Calculated properties

Q: What does ωB97M-V/SMD//B3LYP-D4 give for the reaction of H3O⁺(aq) with the HfO2 model cluster Hf(OH)3-OHf(OH)3 that hydrolyzes the Hf–O bond (no further explicit waters, etchant at 1 mol/L, hydrolysis) (remark: this method missed its lab check; the metal has fewer neighbors than in many solids, so may react far more easily than its film; the metal may hold too few waters; with so few waters the separated reactants lie too high, so the etchant seems too reactive; ωB97M-V's barriers on metals are below measured ones; forms with a further bridge, which can be much lower, were left out)?
A: The ΔE‡_elec(gas) contribution to ΔG‡ (25 °C) is 106.3 kJ/mol, the continuum solvation contribution to ΔG‡ at 25 °C is -36.0 kJ/mol, the zero-point energy contribution to the Gibbs free energy of activation at 25 °C is -7.2 kJ/mol, the finite-temperature enthalpy correction to the Gibbs free energy barrier (without ZPVE) at 25 °C is -2.9 kJ/mol and the −TΔS‡ at 25 °C is 6.8 kJ/mol.

Task: estimate the ωB97M-V/SMD//B3LYP-D4 result for the aqueous cleavage of the B-N bond of B(OH)2-NHB(NH2)2 (a cluster model of boron nitride) by HF2⁻ (3 further explicit waters, etchant at 1 mol/L, associative path) (remark: this method missed its lab check).
Answer: ΔE‡_elec(gas) contribution to ΔG‡ (25 °C) 16.3 kJ/mol, continuum solvation contribution to ΔG‡ at 25 °C -32.8 kJ/mol, zero-point energy contribution to the Gibbs free energy of activation at 25 °C 19.2 kJ/mol, finite-temperature enthalpy correction to the Gibbs free energy barrier (without ZPVE) at 25 °C -2.5 kJ/mol and −TΔS‡ at 25 °C 58.3 kJ/mol

Task: estimate the ωB97M-V/SMD//B3LYP-D4 result for the reaction of H3O⁺(aq) with the Y2O3 model cluster Y(OH)2(H2O)-OY(OH)2(H2O) that hydrolyzes the Y–O bond (hydrolysis reaction, 3 additional explicit waters, etchant concentration 1 mol/L) (remark: this method missed its lab check; the metal has fewer neighbors than in many solids, so may react far more easily than its film; the metal may hold too few waters; ωB97M-V's barriers on metals are below measured ones; forms with a further bridge, which can be much lower, were left out).
Answer: ΔE‡_elec(gas) contribution to ΔG‡ (25 °C) 86.8 kJ/mol, continuum solvation contribution to ΔG‡ at 25 °C -46.6 kJ/mol, zero-point energy contribution to the Gibbs free energy of activation at 25 °C 7.5 kJ/mol, finite-temperature enthalpy correction to the Gibbs free energy barrier (without ZPVE) at 25 °C -6.8 kJ/mol and −TΔS‡ at 25 °C 14.0 kJ/mol

Q: What does ωB97M-V/SMD//B3LYP-D4 give for Ge–O bond cleavage in Ge(OH)2F-OGe(OH)3 (a cluster model of GeO2) by OH⁻ in aqueous solution (3 extra explicit H2O, [etchant] = 1 M, associative pathway) (remark: this method missed its lab check)?
A: The ΔE‡_elec(gas) contribution to ΔG‡ (25 °C) is 34.5 kJ/mol, the continuum solvation contribution to ΔG‡ at 25 °C is 20.2 kJ/mol, the zero-point energy contribution to the Gibbs free energy of activation at 25 °C is -0.3 kJ/mol, the finite-temperature enthalpy correction to the Gibbs free energy barrier (without ZPVE) at 25 °C is -3.4 kJ/mol and the −TΔS‡ at 25 °C is 6.6 kJ/mol.

Q: What does ωB97M-V/SMD//B3LYP-D4 give for the aqueous cleavage of the Ti-N bond of Ti(NH2)3-NHTi(NH2)3 (a cluster model of a nitrogen-rich nitride of Ti) by F⁻ (plus 3 explicit H2O, etchant conc. 1 M, route beginning with attachment of the incoming group to the metal) (remark: this method missed its lab check; rough, as its top isn't a saddle; the metal has fewer neighbors than in many solids, so may react far more easily than its film; the metal may hold too few waters; ωB97M-V's barriers on metals are below measured ones; forms with a further bridge, which can be much lower, were left out)?
A: The ΔE‡_elec(gas) contribution to ΔG‡ (25 °C) is 8.2 kJ/mol, the continuum solvation contribution to ΔG‡ at 25 °C is 33.9 kJ/mol, the zero-point energy contribution to the Gibbs free energy of activation at 25 °C is -5.6 kJ/mol, the finite-temperature enthalpy correction to the Gibbs free energy barrier (without ZPVE) at 25 °C is -1.4 kJ/mol and the −TΔS‡ at 25 °C is 2.8 kJ/mol.

Task: estimate the ωB97M-V/SMD//B3LYP-D4 result for the Si–Si cleavage step in silicon wet etching by aqueous HF2⁻ with NH4⁺ (cluster model SiH(SiH3)2-SiH3) (microsolvated by 3 additional H2O, c(preassociated etchant) = 1 mol/L, associative path) (remark: this method missed its lab check).
Answer: ΔE‡_elec(gas) contribution to ΔG‡ (25 °C) 79.5 kJ/mol, continuum solvation contribution to ΔG‡ at 25 °C -4.8 kJ/mol, zero-point energy contribution to the Gibbs free energy of activation at 25 °C -5.2 kJ/mol, finite-temperature enthalpy correction to the Gibbs free energy barrier (without ZPVE) at 25 °C 0.4 kJ/mol and −TΔS‡ at 25 °C 53.0 kJ/mol

Task: estimate the ωB97M-V/SMD//B3LYP-D4 result for the aqueous cleavage of the Si-O bond of Si(OH)2-O in the ring Si(OH)2O(SiH2O)4 (a cluster model of SiO2) by HF with H3O⁺ (3 further explicit waters, etchant at 1 mol/L, its parts already together, associative path) (remark: this method missed its lab check).
Answer: ΔE‡_elec(gas) contribution to ΔG‡ (25 °C) -19.0 kJ/mol, continuum solvation contribution to ΔG‡ at 25 °C -0.6 kJ/mol, zero-point energy contribution to the Gibbs free energy of activation at 25 °C 18.4 kJ/mol, finite-temperature enthalpy correction to the Gibbs free energy barrier (without ZPVE) at 25 °C -3.2 kJ/mol and −TΔS‡ at 25 °C 66.0 kJ/mol

Task: estimate the ωB97M-V/SMD//B3LYP-D4 result for the Si–H cleavage reaction of SiHF2-H with OH⁻ in water (3 extra explicit H2O, [etchant] = 1 M, associative pathway) (remark: this method missed its lab check; another path, with a much lower barrier, may be taken instead).
Answer: ΔE‡_elec(gas) contribution to ΔG‡ (25 °C) 70.1 kJ/mol, continuum solvation contribution to ΔG‡ at 25 °C 17.3 kJ/mol, zero-point energy contribution to the Gibbs free energy of activation at 25 °C -12.7 kJ/mol, finite-temperature enthalpy correction to the Gibbs free energy barrier (without ZPVE) at 25 °C -3.8 kJ/mol and −TΔS‡ at 25 °C 7.9 kJ/mol

Q: What does ωB97M-V/SMD//B3LYP-D4 give for the Si-N bond-breaking step in wet etching of hydrogen-rich nitride or polysilazane by water alone (cluster model SiH(NH2)2-NHSiH3) (associative route in pure H₂O, 3 explicit waters in addition to the reactants) (remark: this method missed its lab check; ωB97M-V's Si-N barriers are far below those from measured etch rates)?
A: The ΔE‡_elec(gas) contribution to ΔG‡ (25 °C) is 33.5 kJ/mol, the continuum solvation contribution to ΔG‡ at 25 °C is -5.1 kJ/mol, the zero-point energy contribution to the Gibbs free energy of activation at 25 °C is 3.9 kJ/mol, the finite-temperature enthalpy correction to the Gibbs free energy barrier (without ZPVE) at 25 °C is -1.0 kJ/mol and the −TΔS‡ at 25 °C is 43.6 kJ/mol.

Task: estimate the ωB97M-V/SMD//B3LYP-D4 result for aqueous hydrolysis of the silicon–nitrogen bond by H2O in silicon nitride modeled as the Si(OH)2F-NHSiH3 cluster (associative route in pure H₂O, 3 explicit waters in addition to the reactants) (remark: this method missed its lab check; ωB97M-V's Si-N barriers are far below those from measured etch rates).
Answer: ΔE‡_elec(gas) contribution to ΔG‡ (25 °C) -3.5 kJ/mol, continuum solvation contribution to ΔG‡ at 25 °C 2.1 kJ/mol, zero-point energy contribution to the Gibbs free energy of activation at 25 °C 8.8 kJ/mol, finite-temperature enthalpy correction to the Gibbs free energy barrier (without ZPVE) at 25 °C -6.8 kJ/mol and −TΔS‡ at 25 °C 58.8 kJ/mol

Q: What does ωB97M-V/SMD//B3LYP-D4 give for F⁻-induced rupture of the Si–Si bond in the model silicon cluster Si(OH)3-SiH3 in water with NH4⁺ present (microsolvated by 3 additional H2O, c(preassociated etchant) = 1 mol/L, associative path) (remark: this method missed its lab check)?
A: The ΔE‡_elec(gas) contribution to ΔG‡ (25 °C) is -31.5 kJ/mol, the continuum solvation contribution to ΔG‡ at 25 °C is 21.0 kJ/mol, the zero-point energy contribution to the Gibbs free energy of activation at 25 °C is 7.8 kJ/mol, the finite-temperature enthalpy correction to the Gibbs free energy barrier (without ZPVE) at 25 °C is -0.3 kJ/mol and the −TΔS‡ at 25 °C is 54.7 kJ/mol.

Q: What does ωB97M-V/SMD//B3LYP-D4 give for Si–O bond cleavage in Si(OH)3-OGe(OH)3 (a cluster model of SiGe oxide) by HF and H3O⁺ in aqueous solution (microsolvated by 3 additional H2O, c(preassociated etchant) = 1 mol/L, associative path) (remark: this method missed its lab check)?
A: The ΔE‡_elec(gas) contribution to ΔG‡ (25 °C) is -91.0 kJ/mol, the continuum solvation contribution to ΔG‡ at 25 °C is 60.2 kJ/mol, the zero-point energy contribution to the Gibbs free energy of activation at 25 °C is 22.1 kJ/mol, the finite-temperature enthalpy correction to the Gibbs free energy barrier (without ZPVE) at 25 °C is -6.4 kJ/mol and the −TΔS‡ at 25 °C is 71.9 kJ/mol.

Task: estimate the ωB97M-V/SMD//B3LYP-D4 result for the aqueous reaction in which F⁻ breaks the Ge-Ge bond of the Ge model cluster Ge(GeH3)2(OH)-GeH3 (direct mechanism with no adduct intermediate, 3 additional explicit waters, etchant concentration 1 mol/L) (remark: this method missed its lab check; ωB97M-V's barriers for Ge and SiGe are far above those from measured etch rates).
Answer: ΔE‡_elec(gas) contribution to ΔG‡ (25 °C) -1.6 kJ/mol, continuum solvation contribution to ΔG‡ at 25 °C 83.4 kJ/mol, zero-point energy contribution to the Gibbs free energy of activation at 25 °C -8.1 kJ/mol, finite-temperature enthalpy correction to the Gibbs free energy barrier (without ZPVE) at 25 °C -0.6 kJ/mol and −TΔS‡ at 25 °C 56.7 kJ/mol

Q: What does ωB97M-V/SMD//B3LYP-D4 give for aqueous Si-Ge scission with HF as the etching species (SiH(GeH3)(SiH3)-GeH3 cluster for SiGe) (3 extra explicit H2O, [etchant] = 1 M, associative pathway) (remark: this method missed its lab check; ωB97M-V's barriers for Ge and SiGe are far above those from measured etch rates)?
A: The ΔE‡_elec(gas) contribution to ΔG‡ (25 °C) is 122.6 kJ/mol, the continuum solvation contribution to ΔG‡ at 25 °C is -62.2 kJ/mol, the zero-point energy contribution to the Gibbs free energy of activation at 25 °C is -3.2 kJ/mol, the finite-temperature enthalpy correction to the Gibbs free energy barrier (without ZPVE) at 25 °C is 3.5 kJ/mol and the −TΔS‡ at 25 °C is 43.3 kJ/mol.

Q: What does ωB97M-V/SMD//B3LYP-D4 give for the splitting of Ga(OH)2(H2O)-OGa(OH)2(H2O) (Ga2O3 model cluster) at the Ga–O bond by H2O2 (its O–O bond remaining unbroken) under aqueous conditions (plus 3 explicit H2O, etchant conc. 1 M, route beginning with attachment of the incoming group to the metal) (remark: this method missed its lab check; the metal has fewer neighbors than in many solids, so may react far more easily than its film; the metal may hold too few waters; ωB97M-V's barriers on metals are below measured ones; forms with a further bridge, which can be much lower, were left out)?
A: The ΔE‡_elec(gas) contribution to ΔG‡ (25 °C) is 24.7 kJ/mol, the continuum solvation contribution to ΔG‡ at 25 °C is 7.2 kJ/mol, the zero-point energy contribution to the Gibbs free energy of activation at 25 °C is -0.4 kJ/mol, the finite-temperature enthalpy correction to the Gibbs free energy barrier (without ZPVE) at 25 °C is -1.9 kJ/mol and the −TΔS‡ at 25 °C is 4.7 kJ/mol.

Task: estimate the ωB97M-V/SMD//B3LYP-D4 result for Y–O bond cleavage in Y(OH)F(H2O)-OY(OH)2(H2O) (a cluster model of Y2O3) by OH⁻ in aqueous solution (hydrolysis reaction, 3 additional explicit waters, etchant concentration 1 mol/L) (remark: this method missed its lab check; the metal has fewer neighbors than in many solids, so may react far more easily than its film; the metal may hold too few waters; ωB97M-V's barriers on metals are below measured ones; forms with a further bridge, which can be much lower, were left out).
Answer: ΔE‡_elec(gas) contribution to ΔG‡ (25 °C) 20.3 kJ/mol, continuum solvation contribution to ΔG‡ at 25 °C 19.4 kJ/mol, zero-point energy contribution to the Gibbs free energy of activation at 25 °C -0.3 kJ/mol, finite-temperature enthalpy correction to the Gibbs free energy barrier (without ZPVE) at 25 °C -3.3 kJ/mol and −TΔS‡ at 25 °C 6.0 kJ/mol

Q: What does ωB97M-V/SMD//B3LYP-D4 give for the aqueous cleavage of the Si-O bond of Si((CH2)3NH2)(OH)2-OSiH3 (a cluster model of a low-k film or a silane's monolayer) by OH⁻ (3 extra explicit H2O, [etchant] = 1 M, associative pathway) (remark: this method missed its lab check)?
A: The ΔE‡_elec(gas) contribution to ΔG‡ (25 °C) is 3.0 kJ/mol, the continuum solvation contribution to ΔG‡ at 25 °C is 41.0 kJ/mol, the zero-point energy contribution to the Gibbs free energy of activation at 25 °C is 4.7 kJ/mol, the finite-temperature enthalpy correction to the Gibbs free energy barrier (without ZPVE) at 25 °C is -6.3 kJ/mol and the −TΔS‡ at 25 °C is 16.6 kJ/mol.

Task: estimate the ωB97M-V/SMD//B3LYP-D4 result for the aqueous-phase reaction of F⁻ with Si(GeH3)3-H (SiGe cluster model) that breaks the Si-H bond (3 extra explicit H2O, [etchant] = 1 M, associative pathway) (remark: this method missed its lab check).
Answer: ΔE‡_elec(gas) contribution to ΔG‡ (25 °C) 5.0 kJ/mol, continuum solvation contribution to ΔG‡ at 25 °C 67.4 kJ/mol, zero-point energy contribution to the Gibbs free energy of activation at 25 °C -1.4 kJ/mol, finite-temperature enthalpy correction to the Gibbs free energy barrier (without ZPVE) at 25 °C -1.4 kJ/mol and −TΔS‡ at 25 °C 59.0 kJ/mol

Task: estimate the ωB97M-V/SMD//B3LYP-D4 result for Si-N bond scission by aqueous H3PO4 in Si(NH2)3-NHSiH3 (a model cluster for Si3N4) (3 extra explicit H2O, [etchant] = 1 M, associative pathway) (remark: this method missed its lab check; probably overstates the barrier, as another protonated group would leave first; ωB97M-V's Si-N barriers are far below those from measured etch rates).
Answer: ΔE‡_elec(gas) contribution to ΔG‡ (25 °C) 185.3 kJ/mol, continuum solvation contribution to ΔG‡ at 25 °C -121.9 kJ/mol, zero-point energy contribution to the Gibbs free energy of activation at 25 °C -9.3 kJ/mol, finite-temperature enthalpy correction to the Gibbs free energy barrier (without ZPVE) at 25 °C -2.9 kJ/mol and −TΔS‡ at 25 °C 5.7 kJ/mol

Task: estimate the ωB97M-V/SMD//B3LYP-D4 result for the aqueous cleavage of the Si-O bond of Si(OSiH3)3-OH (a cluster model of SiO2) by OH⁻ (3 extra explicit H2O, [etchant] = 1 M, associative pathway) (remark: this method missed its lab check).
Answer: ΔE‡_elec(gas) contribution to ΔG‡ (25 °C) 35.6 kJ/mol, continuum solvation contribution to ΔG‡ at 25 °C 25.1 kJ/mol, zero-point energy contribution to the Gibbs free energy of activation at 25 °C -1.0 kJ/mol, finite-temperature enthalpy correction to the Gibbs free energy barrier (without ZPVE) at 25 °C -8.5 kJ/mol and −TΔS‡ at 25 °C 20.3 kJ/mol

Q: What does ωB97M-V/SMD//B3LYP-D4 give for the Si-C bond-breaking step in wet etching of low-k SiCOH (modeled by the Si(OSiH3)3-CH3 cluster) by aqueous HF2⁻ (3 extra explicit H2O, [etchant] = 1 M, associative pathway) (remark: this method missed its lab check)?
A: The ΔE‡_elec(gas) contribution to ΔG‡ (25 °C) is 68.5 kJ/mol, the continuum solvation contribution to ΔG‡ at 25 °C is 30.6 kJ/mol, the zero-point energy contribution to the Gibbs free energy of activation at 25 °C is 3.1 kJ/mol, the finite-temperature enthalpy correction to the Gibbs free energy barrier (without ZPVE) at 25 °C is 0.0 kJ/mol and the −TΔS‡ at 25 °C is 57.3 kJ/mol.

Q: What does ωB97M-V/SMD//B3LYP-D4 give for the aqueous cleavage of the Si-Cl bond of SiCl2(OH)-Cl by F⁻ (3 further explicit waters, etchant at 1 mol/L, associative path) (remark: this method missed its lab check)?
A: The ΔE‡_elec(gas) contribution to ΔG‡ (25 °C) is -115.6 kJ/mol, the continuum solvation contribution to ΔG‡ at 25 °C is 79.5 kJ/mol, the zero-point energy contribution to the Gibbs free energy of activation at 25 °C is 12.3 kJ/mol, the finite-temperature enthalpy correction to the Gibbs free energy barrier (without ZPVE) at 25 °C is -2.9 kJ/mol and the −TΔS‡ at 25 °C is 60.9 kJ/mol.

Task: estimate the ωB97M-V/SMD//B3LYP-D4 result for the aqueous cleavage of the Si-O bond of Si(CH2Cl)(OH)2-OSiH3 (a cluster model of a low-k film or a silane's monolayer) by acid hydrolysis with H3O⁺ (3 further explicit waters, etchant at 1 mol/L, associative path) (remark: this method missed its lab check; probably too high, as the hydronium must stay beside the bond).
Answer: ΔE‡_elec(gas) contribution to ΔG‡ (25 °C) -15.5 kJ/mol, continuum solvation contribution to ΔG‡ at 25 °C 42.2 kJ/mol, zero-point energy contribution to the Gibbs free energy of activation at 25 °C 6.3 kJ/mol, finite-temperature enthalpy correction to the Gibbs free energy barrier (without ZPVE) at 25 °C -5.3 kJ/mol and −TΔS‡ at 25 °C 65.9 kJ/mol

Q: What does ωB97M-V/SMD//B3LYP-D4 give for the reaction of the SiGe model cluster Ge(SiH3)(OH)2-SiH3 with OH⁻ and N(CH3)4⁺ in water that breaks the Ge–Si bond (microsolvated by 3 additional H2O, c(preassociated etchant) = 1 mol/L, associative path) (remark: this method missed its lab check; ωB97M-V's barriers for Ge and SiGe are far above those from measured etch rates)?
A: The ΔE‡_elec(gas) contribution to ΔG‡ (25 °C) is 63.6 kJ/mol, the continuum solvation contribution to ΔG‡ at 25 °C is 12.5 kJ/mol, the zero-point energy contribution to the Gibbs free energy of activation at 25 °C is -12.5 kJ/mol, the finite-temperature enthalpy correction to the Gibbs free energy barrier (without ZPVE) at 25 °C is -3.9 kJ/mol and the −TΔS‡ at 25 °C is 8.4 kJ/mol.